Simulation summary

Formula, Space group, Functional, Remark, Result
LiSrVF6, P-31c, DFT-HSE06, -, maximum absolute local magnetic moment on V (atomic-sphere integration) 1.55 μ_B
La5B4N9, Pbcm, DFT-r2SCAN, -, atomic volume 13.2 Å3/atom
Ba8Si, I4/mmm, DFT-r2SCAN, -, ρλ along the worst axis 48.7 ×10⁻¹⁶ Ω m²
C11H8N2S, P21, r²SCAN + SOC, -, hole-band spin splitting 0.00 meV; spin splitting of the conduction band 0.00 meV
GeV4Te4S4, F-43m, DFT-r2SCAN, -, magnitude of ms(V) with SOC 1.40 μ_B
CaPdUSe3, P21/m, DFT-r2SCAN, -, electronic DOS at the Fermi energy 0.24 per eV per atom
RbTbCdBr6, P-31c, r²SCAN+rVV10, -, energy separation between the two highest valence bands 0.00 eV
Hf3ZrCo4, R-3m, DFT-r2SCAN, -, spectral reflectance R(λ) at 450 nm 49 %; spectral reflectance R(λ) at 550 nm 43 %; spectral reflectance R(λ) at 633 nm 43 %; spectral reflectance R(λ) at 650 nm 43 %
Tl2RhCl6, R-3, r²SCAN+rVV10, -, magnetization M 0.10 μ_B/atom
ScIrO4, P21/c, DFT-r2SCAN, -, 44 component of the elastic stiffness tensor in Voigt notation 71.3 GPa; 55 component of the elastic stiffness tensor in Voigt notation 55.7 GPa; 66 component of the elastic stiffness tensor in Voigt notation 63.3 GPa; 15 component of the elastic stiffness tensor in Voigt notation 10.2 GPa; 25 component of the elastic stiffness tensor in Voigt notation 33.0 GPa; 35 component of the elastic stiffness tensor in Voigt notation -12.2 GPa
YMgCo2Ge2, P-3m1, DFT-r2SCAN, -, magnetization M 0.29 μ_B/atom
ScGaO3, Pnma, DFT-r2SCAN, -, enthalpy of formation -2.92 eV per atom
AmZnPO, R-3m, DFT-r2SCAN, -, nearest-neighbour Am–O distance 2.34 Å; nearest-neighbour Zn–P distance 2.38 Å
MnZr(BO3)2, R-3, r²SCAN+U, -, abs(CQ) for Zr 19.8 MHz; highest Zr NQR frequency 5.95 MHz; electric field gradient (EFG) Vzz at boron nuclei 2.73 ×10²¹ V/m²; asymmetry parameter η of the B EFG tensor 0.00; abs(CQ) for B 2.68 MHz; highest B NQR frequency 1.34 MHz
KHSO5·H2O, C2/c, r²SCAN+rVV10, -, electron effective mass along [010] 3.5 m₀; effective electron mass in the c direction 4.5 m₀
CaAu2Al4Si, P4/nmm, DFT-r2SCAN, -, electric field gradient (EFG) Vzz at calcium nuclei 2.11 ×10²¹ V/m²; asymmetry parameter η of the Ca EFG tensor 0.00; abs(CQ) for Ca 2.08 MHz; highest Ca NQR frequency 0.446 MHz; electric field gradient (EFG) Vzz at aluminum nuclei 1.17 ×10²¹ V/m²; asymmetry parameter η of the Al EFG tensor 0.30
Sc2Ni2Ga, C2/c, DFT-r2SCAN, -, electric field gradient (EFG) Vzz at scandium nuclei 2.17 ×10²¹ V/m²; asymmetry parameter η of the Sc EFG tensor 0.43; abs(CQ) for Sc 11.5 MHz; highest Sc NQR frequency 2.42 MHz; electric field gradient (EFG) Vzz at nickel nuclei 4.87 ×10²¹ V/m²; asymmetry parameter η of the Ni EFG tensor 0.11
HfFe6Ge6, Immm, DFT-r2SCAN, -, Fermi-level DOS including spin-orbit effects 0.39 per eV per atom
ScInS2, P63/mmc, DFT-r2SCAN, -, abs(CQ) for In 54.6 MHz; highest In NQR frequency 9.10 MHz; electric field gradient (EFG) Vzz at sulfur nuclei 1.68 ×10²¹ V/m²; asymmetry parameter η of the S EFG tensor 0.00; abs(CQ) for S 2.81 MHz; highest S NQR frequency 1.41 MHz
SrAgGe3, I4mm, DFT-r2SCAN, -, elastic shear modulus 23.3 GPa; modulus of elasticity in tension 62.3 GPa; Poisson's ratio 0.34; theoretical density 6.25 g/cm^3; bulk modulus −V(∂P/∂V) 64.0 GPa; universal anisotropy index A^U 0.79
Heusler Ru2TiAl, Fm-3m, DFT-r2SCAN, -, ωp 4.86 eV; r.m.s. Fermi speed 3.77 ×10⁵ m/s; ρ0 × λ 8.32 ×10⁻¹⁶ Ω m²
NiPd(BO3)2, R-3, r²SCAN+U, -, in-plane electron effective mass m*ab 6.5 m₀; effective electron mass in the c direction 8.2 m₀
Ba4Sr15La, P4/mmm, DFT-r2SCAN, -, Fermi-level DOS projected onto Ba 5d orbitals (per eV per Ba atom) 0.87; Fermi-level DOS projected onto Sr 4d orbitals (per eV per Sr atom) 0.64; Fermi-level DOS projected onto La 5d orbitals (per eV per La atom) 2.16; Fermi-level DOS projected onto La 4f orbitals (per eV per La atom) 0.057
Cu7Cd4As, Pnnm, DFT-r2SCAN, -, ρλ along the worst axis 19.0 ×10⁻¹⁶ Ω m²
MgNiF6, R-3m, r²SCAN+U+rVV10, -, enthalpy of formation -2.26 eV per atom
Sr3Mg2Sn4, C2/m, DFT-r2SCAN, -, Fermi-level DOS projected onto Sr 4d orbitals (per eV per Sr atom) 0.20; Fermi-level DOS projected onto Sn 5s orbitals (per eV per Sn atom) 0.030; Fermi-level DOS projected onto Sn 5p orbitals (per eV per Sn atom) 0.24
CuMgO2, P21/m, DFT-r2SCAN, -, hole effective mass along [101] 3.3 m₀; hole mass along the b-axis 4.8 m₀
C12H8MnN8, P21, r²SCAN+rVV10, -, electron effective mass along [010] 16 m₀; effective mass of conduction electrons along a direction inclined 8° to the reciprocal lattice vector a* 28 m₀
C15 HfW2, Fd-3m, DFT-r2SCAN, "metallic, and in good metals electrons carry most of the heat", "electronic contribution to the thermal conductivity at 300 K (Wiedemann–Franz law) 69 W/m-K; ratio of bulk to shear moduli (K/G) 2.26; compressional wave velocity 4.71 km s⁻¹; vt 2.49 km s⁻¹; average sound speed v_avg 2.78 km s⁻¹; Debye temperature 315 K; κph,min 0.78 W/m-K"
SrFe2F6, C2/m, r²SCAN+U, -, n(Fe 3d) per atom summed over filled states 6.1; normalized first moment of the occupied Fe 3d projected density of states about the VBM -3.42 eV; n(F 2p) per atom summed over filled states 5.8; normalized first moment of the occupied F 2p projected density of states about the VBM -5.35 eV
K2TlCdBr6, P21/c, r²SCAN+rVV10, -, electric field gradient (EFG) Vzz at potassium nuclei -0.67 ×10²¹ V/m²; asymmetry parameter η of the K EFG tensor 0.35; abs(CQ) for K 0.973 MHz; highest K NQR frequency 0.496 MHz; electric field gradient (EFG) Vzz at thallium nuclei 3.43 ×10²¹ V/m²; asymmetry parameter η of the Tl EFG tensor 0.15
Zr5Ge3Si, P63/mcm, DFT-r2SCAN, -, enthalpy of formation -0.89 eV per atom